DFT results

trigonal BaCaIrZn6 (P3m1, no. 156); HSE06 (remark: doubtful: the cell and its end members may not have kept one structure); energy of mixing from Ca2IrZn6 and Ba2IrZn6 in the P-3m1 structure: 39.89 meV/atom
Fe3Al (Fm-3m), As substituting for Fe (next to 8 Fe), 1 in 24; SOGGA11 (remark: doubtful: it includes the strain energy of another functional's geometry); substitution energy: -0.1 eV
MnRuCoGa (F-43m), (110) surface, 6.1 Å film; PET-OMat-S (machine-learned potential); surface energy: 2.0 J/m²
2H-molybdenum ditelluride (P63/mmc, no. 194), copper substituting for molybdenum (CuMo), 1 in 8; rVV10; calculated gap between filled and empty levels: 0.000 eV
beta-PbO2 (P42/mnm), Cu substituting for Pb, 1 in 8; MACE-MPA-0 (machine-learned potential); substitution energy: 3.1 eV
tetragonal zirconium orthosilicate (I41/amd, no. 141), arsenic substituting for oxygen (AsO), 1 in 32; HSE06; substitution energy: 9.3 eV
tetragonal Ga3Bi (P4mm, no. 99), silicon substituting for gallium (SiGa) (next to 4 Bi and 4 Ga), 1 in 24; HSE03; density of states within about 0.4 eV of the Fermi level: 0.416 states/eV per atom
(101) tetragonal BaMgAu surface (P4/nmm, no. 129), 11.9 Å film; HSE06 (remark: doubtful: it includes the strain energy of another functional's geometry); surface energy: 0.6 J/m²
triclinic LiC2HO2 (P-1, no. 2); HSE12; calculated smallest direct gap: 5.375 eV
monoclinic NiCu7 (P2/m, no. 10), neutral vacant copper site (VCu) (site 3 of 5), 32-atom cell; r2SCAN; density of states within about 0.4 eV of the Fermi level: 0.456 states/eV per atom
baddeleyite-type TiO2 (P21/c), Y substituting for Ti, 25% Y; HSEsol (remark: doubtful); calculated widest gap near the Fermi level: 2.357 eV; vs lab value: undoped TiO2 (anatase, I41/amd): band gap = 3.2 eV (bulk value)
rhombohedral BeHg6Te7 (R3, no. 146), cadmium substituting for mercury (CdHg) (site 1 of 2), 1 in 12; SOGGA11; calculated widest gap near the Fermi level: 0.793 eV; calculated gap between filled and empty levels: 0.793 eV